Within HSE06@PBE, Ge3Si3N8 (R3, No. 146) ([0001] axis strained uniaxially by -2.4%) is found to have a theoretical direct band gap of 4.684 eV.